Computed values

Zr$_{2}$MnIr$_{2}$CuAl$_{2}$ [P-4m2], ordered, space group P-4m2, 67% unlike pairs; DFT (PBEsol); density of electronic states g(E) within roughly 0.4 eV on either side of the Fermi level 0.452 states/eV per atom; energy relative to the P-4m2 ordering with 100% unlike pairs 60.26 meV/atom
Mn2FeNi9 [P-3m1]; DFT-LDA; density of electronic states g(E) within roughly 0.4 eV on either side of the Fermi level 1.046 states/eV per atom; spin polarisation of the electronic states near the Fermi level -1.67 %; largest local spin magnetic moment μ$_{spin}$ 3.159 μ_B
RbFeI$_{3}$ [P6$_{3}$/mmc], moments alternating up-down-up-down; DFT-LDA; density of electronic states g(E) within roughly 0.4 eV on either side of the Fermi level 0.828 states/eV per atom; largest local spin magnetic moment μ$_{spin}$ 3.229 μ_B; energy referenced to the calculation started from parallel spins 63.39 meV per Fe atom
In$_{3}$TiSn$_{2}$O$_{6}$ [C2/c]; vdW-DF2; density of electronic states g(E) within roughly 0.4 eV on either side of the Fermi level 0.234 states/eV per atom
Hf$_{3}$ZrSe$_{3}$Te$_{5}$ [P3m1], P = 2 GPa; r2SCAN+rVV10; density of electronic states g(E) within roughly 0.4 eV on either side of the Fermi level 0.208 states/eV per atom
Co$_{3}$RuNi$_{4}$Si$_{4}$ [P-1], biaxially strained by -1% in the (100) plane; DFT-LDA; density of electronic states g(E) within roughly 0.4 eV on either side of the Fermi level 0.773 states/eV per atom
Ni$_{2}$Fe$_{2}$Co$_{2}$Pd [Pm], ordered, space group Pm, 46% unlike pairs; HSEsol; density of electronic states g(E) within roughly 0.4 eV on either side of the Fermi level 0.376 states/eV per atom; spin polarisation of the electronic states near the Fermi level -43.85 %; largest local spin magnetic moment μ$_{spin}$ 3.236 μ_B
ZrTi$_{2}$SnS$_{8}$ [P2]; GFN1-xTB (tight binding) (remark: doubtful: it relaxed to a cell whose proportions differ from the given one's by over 8%); density of electronic states g(E) within roughly 0.4 eV on either side of the Fermi level 0.636 states/eV per atom
copper indium diselenide [C2/m]; DFT-LDA; density of electronic states g(E) within roughly 0.4 eV on either side of the Fermi level 0.345 states/eV per atom
Ti$_{3}$NbSi$_{2}$ [Cmme]; DFT (PBEsol); density of electronic states g(E) within roughly 0.4 eV on either side of the Fermi level 0.627 states/eV per atom; E − E(Fmm2 ordering) 7.866 meV/atom
La$_{3}$Ni$_{2}$S$_{6}$ [I4/mmm], (001) plane strained biaxially by +2.4%, remaining dimensions unchanged; HSE06 hybrid DFT (remark: doubtful: this method may have relaxed the cell to another structure than the given one); density of electronic states g(E) within roughly 0.4 eV on either side of the Fermi level 0.175 states/eV per atom
Nb2Sn3Se10 [C2/m], on the lattice of Nb2Sn3S10; optB88-vdW; density of electronic states g(E) within roughly 0.4 eV on either side of the Fermi level 0.342 states/eV per atom
Hf4PbSe8Te2 [P3m1]; DFT-LDA; density of electronic states g(E) within roughly 0.4 eV on either side of the Fermi level 0.199 states/eV per atom
TaVPt2 [P4/mmm], on the lattice of VCrPt2; HLE17; density of electronic states g(E) within roughly 0.4 eV on either side of the Fermi level 0.787 states/eV per atom
InGa$_{6}$Sb$_{5}$As$_{2}$ [R3m], biaxially strained by -3% in the (0001) plane; DFT (PBEsol); density of electronic states g(E) within roughly 0.4 eV on either side of the Fermi level 0.047 states/eV per atom; elastic strain energy 20.46 meV/atom; avg. in-plane stress (+ = tension) -4.048 GPa
PtPd$_{3}$Fe$_{4}$ [I4/mmm], AFM, alternating (110) planes; rMS-RPBEl; density of electronic states g(E) within roughly 0.4 eV on either side of the Fermi level 0.802 states/eV per atom; largest local spin magnetic moment μ$_{spin}$ 3.108 μ_B